DFT results

Compound & Space group & System & Method & Remark & ΔE_sub [eV] \\
\hline
La4NiGa3 & Pmm2 & La-site Zr (9-fold site), 1 in 16 & DFT-HSE06 & - & 0.62 \\
β-silver aluminate & - & Ag-site Ru, 1 in 8 & GAM & doubtful: it includes the strain energy of another functional's geometry & 2.72 \\